Simulation summary

FeV₂W in Fm3̄m
functional: SG4
lowest optical phonon at the zone centre (negative if imaginary): 235.0 cm⁻¹

Al₂As₃In₂N in Amm2, V(In)× center (next to 2 As and 2 N), 32-atom cell, from the pure elements
functional: PET-OMAD-S (machine-learned potential)
defect formation energy: 1.78 eV

Au₃Pd₄Sn₂(010) surface in C2/m, 8.3 Å film
functional: r²SCAN+D3(BJ)
work function: 4.73 eV

MnFePtNi in Imm2
functional: OFR2
density of states within about 0.4 eV of the Fermi level: 1.128 states/eV per atom
largest spin moment on one atom: 3.101 μB

Cr₇V in I4/mmm
functional: PET-OMat-S (machine-learned potential)
shear modulus (Hill average): 106.6 GPa
Young's modulus (Hill average): 274.6 GPa
elastic constant C11: 350.0 GPa
elastic constant C12: 185.8 GPa
elastic constant C13: 113.8 GPa
elastic constant C33: 421.1 GPa

C₃Nb₂Zr₂ in R3̄m, V(C)× center (next to 6 Nb), 28-atom cell, from the pure elements
functional: DFT-PBEsol
defect formation energy: 0.36 eV

GaIn₂La₃Rh₂ in Amm2
functional: DFT-HSE06
density of states within about 0.4 eV of the Fermi level: 0.587 states/eV per atom
shear modulus (Hill average): 23.19 GPa
Young's modulus (Hill average): 61.72 GPa
highest zone-centre vibration of the computed cell: 165.9 cm⁻¹
energy of mixing from La3Rh2In3 and La3Rh2Ga3 in the P-62m structure: -3.034 meV/atom
Poisson's ratio (Hill average): 0.331

Sc2Ni12P7 in P-6
functional: r²SCAN+rVV10
density of states within about 0.4 eV of the Fermi level: 0.504 states/eV per atom